- Zn2FeScO5 (space group P63/mmc, #194): r2SCAN+U calculated bandgap energy 2.09 eV
- Sc6MnNi (space group Amm2, #38): r2SCAN meta-GGA theoretical density 3.75 g/cm³, energy relative to competing phases 22 meV/atom, cohesive energy per atom 4.14 eV per atom, DOS(EF) 0.96 per eV per atom
- TaSi (space group C2/m, #12): r2SCAN meta-GGA formation energy per atom -0.39 eV per atom
- VSi17N24 (space group Pm, #6), double counting: following, bands: pbesol, kelvin: 600: PBEsol+DMFT at 600 K magnetic-ion contribution to the states at the poorer edge of the DMFT gap (0 if there is no gap or a wide band sets it) 0.00 %
- Fe3RhO6 (space group Ia-3, #206): r2SCAN+U cell volume per atom 10.5 Å³ per atom
- CoGaNbS4 (space group Pm, #6): r2SCAN+rVV10 calculated bandgap energy 1.01 eV
- Ti2NiGe2 (space group C2/m): r2SCAN meta-GGA formation energy per atom -0.63 eV per atom
- SrInO2(NO2) (space group P1, #1): r2SCAN meta-GGA cell volume per atom 16.0 Å³ per atom
- Cs2NiMnO4 (space group P2): r2SCAN+U (remark: the magnetic order is undecided) net magnetic moment μ 0.38 Bohr magnetons per atom
- SrV3Si2 (space group P4/mmm, #123): r2SCAN meta-GGA theoretical density 4.94 g/cm³, energy relative to competing phases 274 meV/atom, cohesive energy per atom 4.47 eV per atom, DOS(EF) 0.35 per eV per atom
- Fe2O(AsO4) (space group C2/c, #15): HSE06 hybrid DFT calculated bandgap energy 1.24 eV
- ZnMn4O5 (space group P63mc, #186): r2SCAN+U formation energy per atom -1.91 eV per atom